{"formula": "NiCu11Ge3Sb", "sg": "P21/m", "case": "(201) surface, no spin", "xc": "r2SCAN", "specific surface energy [J/m^2]": 1.00}
{"formula": "Sr5Pt6Ga6", "sg": "Im-3m", "case": "(211) surface", "xc": "r2SCAN", "specific surface energy [J/m^2]": 0.92}
{"formula": "Ra2P", "sg": "#122", "case": "(110) slab", "xc": "r2SCAN+D4", "specific surface energy [J/m^2]": 0.42}
{"formula": "PtOsP8F24", "sg": "#160", "case": "(01-12) slab", "xc": "r2SCAN+rVV10", "specific surface energy [J/m^2]": 0.08}
{"formula": "AgAu3Sc4O8", "sg": "#166", "case": "(11-20) slab", "xc": "r2SCAN", "specific surface energy [J/m^2]": 1.09}
{"formula": "ZrIr", "sg": "#62", "case": "(101) slab", "xc": "r2SCAN", "specific surface energy [J/m^2]": 1.93}
{"formula": "Hf3Pt2CuInSn2", "sg": "#156", "case": "(01-11) slab", "xc": "r2SCAN", "specific surface energy [J/m^2]": 1.72}
{"formula": "Nb11Mo6ReO48", "sg": "P1", "case": "(010) surface", "xc": "r2SCAN", "specific surface energy [J/m^2]": 0.52}
{"formula": "LaLu(BO3)2", "sg": "#26", "case": "(101) slab", "xc": "r2SCAN", "specific surface energy [J/m^2]": 0.98}
{"formula": "Zn2Be3Te5", "sg": "#4", "case": "(10-1) slab", "xc": "r2SCAN", "specific surface energy [J/m^2]": 0.34}
{"formula": "Ca5MgHfO8", "sg": "#71", "case": "(100) slab", "xc": "r2SCAN", "specific surface energy [J/m^2]": 1.36}
{"formula": "LiCuZnTe2", "sg": "#115", "case": "(001) slab", "xc": "r2SCAN", "specific surface energy [J/m^2]": 0.26}